Substitutional Al on the Hf site next to substitutional Ti on the Hf site in m-hafnium oxide (charge 0, spin 1/2, about C1 symmetry, nucleus: Hf with 7 O at 2.02 to 2.26 Å, 2.26 Å from the atom with the most spin) was studied in DD-PBE0 on HSE06 geometries (remark: a lower, rearranged state exists; the isotropic part lacks core polarization), where its isotropic hyperfine coupling constant of ¹⁷⁷Hf equals -16.4 MHz and its ¹⁷⁷Hf dipolar HFC A<sub>dip</sub> (A∥ = A<sub>iso</sub> + 2A_dip) equals -0.83 MHz.